r2SCAN+rVV10 predicts that one adsorbed W atom on a (100)-oriented Cu substrate compressed by 1.5% along both in-plane directions (remark: functionals disagree on its spin) has a shortest interatomic distance to Cu at the top of the lowest hopping barrier of 2.41 Å, a height h at the TS of the most favorable hop, above the top atom of the clean surface of 1.92 Å, a Bader charge at the saddle point of the lowest-barrier hop of 0.23 e and an abs(ms) of the adatom from Hirshfeld partitioning, saddle point of the lowest-barrier hop of 3.85 Bohr magnetons.